Simulation summary

With r²SCAN, we obtain for Tl3PaF8 in Pm-3m, cubic an electron band mass of 11.00 mₑ. With r²SCAN+rVV10, we obtain for CsLiZnPo2 in I-4m2 a me* (DOS) of 0.13 mₑ, an effective density of states in the conduction band at room temperature of 1.2e+18 cm⁻³, an energy separation to the next conduction band of 1.45 eV, a hole eff. mass of 0.88 mₑ, an effective hole mass for density of states calculations of 2.4 mₑ and an effective valence band density of states (300 K) of 9.5e+19 cm⁻³. Calculations on Na2MnI2Cl2 in C2/m, monoclinic with r²SCAN+U+rVV10 yield a shortest Mn–Cl bond length of 2.45 Å, a shortest Na–Cl bond length of 2.73 Å and a shortest Mn–I bond length of 2.99 Å. With r²SCAN+rVV10, we obtain for Li4HI5 in Cm, monoclinic an effective hole mass for density of states calculations of 3.3 mₑ, an effective valence band density of states (300 K) of 1.5e+20 cm⁻³ and a VB1–VB2 splitting of 0.00 eV. Calculations on Ba2MgAl2 in C2/m, monoclinic with r²SCAN yield a Mg-site Vzz of 0.62 ×10²¹ V/m², an asymmetry parameter η of the Mg EFG tensor of 0.18, a Mg quadrupolar coupling constant CQ (absolute value) of 3.00 MHz and a highest nuclear quadrupole resonance frequency of magnesium of 0.893 MHz. With r²SCAN, we obtain for ScNb2Pt9 in P4/mmm, tetragonal a Sc-site Vzz of 0.41 ×10²¹ V/m², an asymmetry parameter η of the Sc EFG tensor of 0.00, a Sc quadrupolar coupling constant CQ (absolute value) of 2.17 MHz, a highest nuclear quadrupole resonance frequency of scandium of 0.465 MHz, a Nb-site Vzz of 1.70 ×10²¹ V/m² and an asymmetry parameter η of the Nb EFG tensor of 0.00. With r²SCAN+rVV10, we obtain for LaSbTe in Pnma, orthorhombic a formation energy per atom of -1.5 eV/atom. With r²SCAN, we obtain for Na2ZrSiO5 in P21/c a zirconium 4d occupation number per atom of 1.8, a VBM-referenced center of mass of the occupied Zr 4d partial DOS of -3.17 eV, a silicon 3p occupation number per atom of 0.9, a VBM-referenced center of mass of the occupied Si 3p partial DOS of -4.07 eV, an oxygen 2p occupation number per atom of 5.1 and a VBM-referenced center of mass of the occupied O 2p partial DOS of -2.31 eV.